Computed values

rev-vdW-DF2//r2SCAN+rVV10 run on trimethylsilylated amorphous SiO2 (2.1 OSi(CH3)3 nm⁻², 2.1 OH nm⁻²), etch step (*O)3Si(OSi(CH3)3) + HCl(g) → (*O)3SiCl + Si(CH3)3(OH)(g) (HCl replacing OSi(CH3)3), reaction site: Si, initial bonds to O: 1.59, 1.61, 1.65 and 1.65 Å, bond broken: 1.59 Å, cell area: 1.45 nm² (remark: not checked against measurements; one patch of a glass that a learned potential made; one site of one small amorphous model) finished: pre-reaction adsorption energy (negative = favorable) = -0.38 eV, energy of the separated products relative to the separated reactants = 0.59 eV, reaction energy ΔEr (free reactants to adsorbed products, desorption excluded) = 0.19 eV, E_des of the gaseous product = 0.39 eV
r2SCAN molecular dynamics run on BN [F-43m], recoiling B atom, bonded to 4 N, 184-atom cell at 0 K, kicked along [1 1 0.17], 28° from pointing at a bonded neighbour, on a line that passes 0.3 Å from the B atom 2.5 Å ahead, one trajectory after a recoil of 51.4 eV finished: recoil atom kinetic energy after 22.5 fs = 4.23 eV, recoil atom kinetic energy after 35.51 fs = 0.42 eV, recoil atom kinetic energy after 50.6 fs = 1.51 eV, recoil atom kinetic energy after 76.95 fs = 1.18 eV, recoil atom kinetic energy after 115.14 fs = 0.92 eV, recoil atom kinetic energy after 172.15 fs = 0.03 eV
rev-vdW-DF2 run on SiH2CH3 on tetragonal WSi2(112), Si-terminated, precovered with N(CH3)2 (4.0 nm⁻²), 1.24 nm² surface supercell finished: total net Bader charge summed over the adsorbate atoms = -0.01 e, work function change upon adsorption, ΔΦ = 0.02 eV, upper end of the adsorbate's harmonic vibrational spectrum = 3040 cm-1
PBEsol ΔSCF on r2SCAN+rVV10 geometries run on hydroxylated (001) surface of monoclinic HfO2 with 7.6 bridging OH groups per nm², surface O atom (bonded to 2 Hf, and to Mo of the adsorbate; 0.1 Å below the adsorbate-free surface's top heavy atom; O-Hf 2.05 to 2.14 Å, O-adsorbate Mo 2.00 Å; one of 2 alike) beside the adsorbed product of the step O-H* + O-MoO2Cl* → (O)2MoO2* + HCl (earlier: MoO2Cl2 binds at O-H and loses Cl as HCl), adsorbate coverage of 0.95 per nm² (remark: its lab check passed, but had no case like this; the product may have lower forms) finished: O 1s core ionization energy (relative to the vacuum level of the surface with no adsorbate, calibrated using one experimental peak) = 535.43 eV, binding energy offset of the oxygen 1s photoemission peak from the substrate's own peak = 0.02 eV
HSE06 on r2SCAN geometries run on a-InZnO (In:Zn = 1:3), O atom (bonded to 2 In and 2 Zn; 3.86 Å from the defect) at an O vacancy (charge +2; the missing O was bonded to 1 In and 3 Zn; nearest metals Zn at 2.1 Å, Zn at 2.1 Å, In at 2.5 Å, Zn at 2.8 Å and In at 3.3 Å) (remark: such values missed their lab check; a learned potential made the glass) finished: oxygen-17 quadrupolar coupling C_Q = 0.87 MHz
DLPNO-CCSD(T)/CBS//B3LYP-D4 plus ωB97M-V/SMD solvation run on reaction in which ClO⁻ in water oxidizes the silicon–silicon bond of the Si model cluster SiHF2-SiH3, 3 additional explicit water molecules, 1 M etchant, stepwise oxidation (remark: this method missed its lab check; another path, with a much lower barrier, may be taken instead; a deeper minimum may come first, from which it would be higher; rough, as its top isn't a saddle; only the oxidant's O transfer was searched, and its Cl transfer may be much faster) finished: overall free-energy barrier ΔG‡ (25 °C, largest climb from the reactants or any earlier minimum) = 41.2 kJ/mol, log10 of the pseudo-first-order Eyring rate constant per bond in s⁻¹ at 25 °C and 1 mol/L etchant = 5.6
PBEsol run on single Co adatom at a close-packed step of V(110) (remark: the adatom is metastable, as it's lower once it enters or rearranges the surface; functionals disagree on its spin) finished: shortest distance to an V atom at the bottom of the step = 2.15 Å, Bader partial charge at the base of the step = -0.82 e, Hirshfeld local magnetic moment magnitude at the bottom of the step = 0.00 μB
PBEsol on rescaled r2SCAN geometries run on AlCu3 [Pmmn], free-standing [100] nanowire (d = 0.94 nm), repeat unit Al6Cu18 (24 atoms), axes chosen so that a is shorter than b (remark: this method missed its lab check on elements' work functions) finished: electron work function = 4.47 eV